Calculated properties

film of 1T-PdTe2 (0001) on zinc-blende AlSb (110)
functional: r2SCAN+rVV10
remark: this method failed a lab check: work of separation
work of separation per unit area: 0.580 J/m^2

film of 1T-PdTe2 (0001) on cubic LaPb3 (111)
functional: r2SCAN+rVV10
work of separation per unit area: 1.07 J/m^2
shortest film–substrate distance: 3.11 Å
work function difference (PdTe2 minus LaPb3): 1.18 eV

film of tetragonal Hf2Si (001) on cubic CaS (100)
functional: r2SCAN+rVV10
remark: this method failed a lab check: work of separation
work of separation per unit area: 1.19 J/m^2

Fm-3m Rb2TeCl6(111) on P63/mmc CaIn2P2(0001)
functional: r2SCAN+rVV10
work of separation per unit area: 0.822 J/m^2
shortest film–substrate distance: 2.39 Å
interface dipole: 0.591 eV

film of orthorhombic Ti9Se2 (010) on cubic RuAl (100)
functional: r2SCAN+rVV10
work of separation per unit area: 4.77 J/m^2
shortest film–substrate distance: 2.33 Å
work function difference (Ti9Se2 minus RuAl): -0.446 eV

R-3c Al2O3(0001) on Immm CsO(011)
functional: r2SCAN+rVV10
work of separation per unit area: 1.10 J/m^2
shortest film–substrate distance: 1.79 Å
interface dipole: 2.98 eV

film of hexagonal LiO (11-20) on tetragonal CuGaS2 (110)
functional: r2SCAN+rVV10
work of separation per unit area: 0.718 J/m^2
shortest film–substrate distance: 1.97 Å
interface dipole: -1.56 eV

film of zinc-blende AlSb (110) on PbFCl-type BaHBr (001)
functional: r2SCAN+rVV10
work of separation per unit area: 0.166 J/m^2
shortest film–substrate distance: 3.63 Å
interface dipole: -0.160 eV

film of rutile IrO2 (101) on hexagonal Cd (10-10)
functional: r2SCAN+rVV10
work of separation per unit area: 1.82 J/m^2
shortest film–substrate distance: 2.29 Å
work function difference (IrO2 minus Cd): 1.42 eV

film of cubic ZnS (111)A on trigonal ZrS2 (0001)
functional: r2SCAN+rVV10
work of separation per unit area: 0.457 J/m^2
shortest film–substrate distance: 2.62 Å
interface dipole: -0.300 eV

film of fcc Pd (100) on bcc Mo (100), coincidence cell 2
functional: r2SCAN+rVV10
work of separation per unit area: 4.60 J/m^2
shortest film–substrate distance: 2.46 Å
work function difference (Pd minus Mo): 1.10 eV

film of orthorhombic CoB (110) on orthorhombic Zn2SnO4 (001) [spinel (100)], coincidence cell 3
functional: r2SCAN+rVV10
remark: this method failed a lab check: work of separation
work of separation per unit area: 2.11 J/m^2

film of cubic NaBr (110) on cubic CdTe (110), coincidence cell 2
functional: r2SCAN+rVV10
work of separation per unit area: 0.188 J/m^2
shortest film–substrate distance: 2.88 Å
interface dipole: -0.457 eV

P42/mnm TaO2(110) on P-3m1 MgI2(0001)
functional: r2SCAN+rVV10
remark: this method failed a lab check: work of separation
work of separation per unit area: 0.409 J/m^2

film of cubic SrF2 (110) on tetragonal Bi2O2Se (103)
functional: r2SCAN+rVV10
work of separation per unit area: 0.488 J/m^2
shortest film–substrate distance: 2.49 Å
interface dipole: -1.08 eV

film of cubic SrS (100) on orthorhombic Zn2SnO4 (001) [spinel (100)]
functional: r2SCAN+rVV10
work of separation per unit area: 1.27 J/m^2
shortest film–substrate distance: 2.26 Å
interface dipole: -0.202 eV